Simulation summary

Crystal & Space group & Case & Theory & Remark & Result \\
\hline
trigonal V₂Ru & P3̄m1, no. 164 & (0001) surface plane, d_slab = 13.3 Å & r2SCAN & - & average distance from each atom to its closest neighbor 2.504 Å; slab thickness d between the centres of the outermost atoms 12.10 Å; minimum distance between any two atoms 2.439 Å \\
tetragonal ordered CuIn₀.₅Ga₀.₅Se₂ & I4̄, no. 82 & - & PBEsol & - & GH 9.77 GPa; E_Hill 25.95 GPa; energy relative to the composition-weighted average of CuInSe₂ and CuGaSe₂ in their I4̄2m forms -4.005 meV per atom; ν_VRH 0.328 \\
tetragonal Hf₄ZrC₂N₃ & I4mm, no. 107 & - & PBEsol & - & density of states within about 0.2 eV of the Fermi energy 0.247 states/eV per atom; GH 192.7 GPa; E_Hill 465.5 GPa; elastic constant C11 514.2 GPa; elastic constant C12 179.6 GPa; elastic constant C13 102.4 GPa \\
GaAl4PAs4 & P1 & S substituting for As (site 4 of 4), 1 in 12 & HSE06 & doubtful & energy of substitution 0.54 eV \\
Mo2Si5C7 & R3m & P substituting for Si (site 4 of 5), 20% P & WC & - & density of states within about 0.4 eV of the Fermi energy 0.280 states/eV per atom \\
tetragonal Mn₅ZnGa₂ & I4/mmm, no. 139 & (100) surface plane, d_slab = 9.4 Å & PBEsol & doubtful & average distance from each atom to its closest neighbor 2.508 Å; slab thickness d between the centres of the outermost atoms 7.901 Å; minimum distance between any two atoms 2.391 Å \\
tetragonal V₄CrMn₃ & P4/mmm, no. 123 & - & GAM & doubtful: it includes the strain energy of another functional's geometry & ΔEf -0.01 eV per atom \\
tetragonal CaLaCo₄P₄ & P4/mmm, no. 123 & La_Co⁰, simulation box of 40 atoms & r2SCAN & - & mean outward displacement of first-shell atoms from the defect site 0.389 Å; largest host-atom relaxation distance 1.312 Å \\
rhombohedral PtNi₂Sn₄ & R3̄m, no. 166 & (0001) surface plane, d_slab = 8.9 Å & HSE06 & - & density of states within about 0.2 eV of the Fermi energy 0.435 states/eV per atom \\
Cr23C6-type Fe₂₃B₆ & Fm3̄m, no. 225 & O_B, on 1 of 6 sublattice sites & PBEsol & - & spin polarization near EF -14.91 %; total magnetization of the cell 50.05 Bohr magnetons; maximum site-projected spin moment 2.554 Bohr magnetons \\
orthorhombic Mn₂Fe₃Ni₇ & F222, no. 22 & Pt_Ni (site 3 of 5), x_Pt = 4.76% & PBEsol & - & density of states within about 0.4 eV of the Fermi energy 1.153 states/eV per atom; spin polarization near EF -14.80 %; total magnetization of the cell 54.55 Bohr magnetons; maximum site-projected spin moment 2.939 Bohr magnetons \\
monoclinic ordered PbTe₀.₂₅Se₀.₇₅ & C2/m, no. 12 & - & PBEsol & doubtful: the cell and its end members may not have kept one structure & energy relative to the composition-weighted average of PbTe and PbSe in their Cmcm forms 13.67 meV per atom \\
cubic ZrAuAl & F4̄3m, no. 216 & - & r2SCAN & - & polycrystalline longitudinal sound velocity 4.971 km s⁻¹; transverse elastic wave velocity in the polycrystal 2.674 km s⁻¹; θD from elastic constants 323.4 K \\
rhombohedral Hf₂Ti₂VN₅ & R3̄m, no. 166 & Hf_V⁰, 40-atom supercell, referenced to the pure elements & rVV10 & doubtful: it includes the strain energy of another functional's geometry & formation energy E_f -1.30 eV \\
tetragonal Cs₄RuO₄ & I4/m, no. 87 & (100) surface plane, d_slab = 8.5 Å & r2SCAN & not the ground state & net magnetization 0.22 μ_B/atom \\
Au2AgInSb & P3m1 & neutral Ag-on-Sb antisite, 30-atom cell, from the pure elements & PBEsol & - & formation energy E_f 0.32 eV \\